Computed values

Al$_2$N$_4$ScY in #12
functional: LDA
theoretical E$_g$ (direct): 1.553 eV

As$_4$Ca$_2$CsRb$_3$Sr$_2$ in #42, at a pressure of 1 GPa
functional: optB88-vdW
volume: 36.5 Å³/atom

GaAlP2 in R3m
functional: PET-OMAD-S (machine-learned potential)
total-energy difference E − E_P-4m2: -0.62 meV per atom

Ga3B2As4Sb in Imm2
functional: r²SCAN
remark: without LO-TO splitting
maximum zone-center phonon frequency (no LO-TO splitting): 584 cm-1

Ba$_2$CaS$_4$Sr in #10, [100] axis strained uniaxially by +1.5%
functional: PET-OMAD-S (machine-learned potential)
lowest Γ-point phonon frequency excluding acoustic modes (imaginary reported as negative): 65.20 cm-1

Na4Au2PBi in Amm2
functional: HSE06
ΔE$_f$: -0.45 eV atom⁻¹

LiZrPtIn in F-43m
functional: PBEsol
static dielectric constant ε$_0$: 25.5

Ge$_2$SSe$_3$Sn$_2$ in #160
functional: r²SCAN
lowest Γ-point phonon frequency excluding acoustic modes (imaginary reported as negative): 38.07 cm-1

AlP in #136, +1% (100) biaxial strain
functional: SevenNet-0 (machine-learned potential)
volume: 21.4 Å³/atom

GaIn$_4$P$_2$Sb$_3$ in #160
functional: r²SCAN
volume: 30.0 Å³/atom

Mg$_3$STe$_2$ in #8
functional: rVV10
G$_{VRH}$: 8.23 GPa
Young's modulus E in the Hill approximation: 22.00 GPa
maximum phonon frequency at Γ (simulation cell): 319.7 cm-1
mixing energy relative to MgTe and MgS in the R-3m structure: 32.22 meV per atom
Poisson's ratio ν$_H$ in the Hill approximation: 0.337

GaPt$_2$Zn in #139
functional: PBEsol
theoretical band gap E$_g$: 0.00 eV